DFT results

crystal; case; theory; Wiberg index of the scissile Si–Sb bond to the leaving group; q_IAO(central Si) [e]; IAO partial charge of the leaving antimony atom [e]
the second transition state in the aqueous cleavage of the Si-Sb bond of SiF3-SbH2 (a cluster model of antimony-doped silicon) by OH⁻; "3 further explicit waters, etchant at 1 mol/L, associative path; at this point: Si-Sb breaks"; ωB97M-V/SMD//B3LYP-D4; 0.18; 2.05; -0.54